Computed values

MgCd3SSe3 (space group Cm, monoclinic), (010) surface, 6.4 Å film by PBEsol -> VBM depth below vacuum 5.95 eV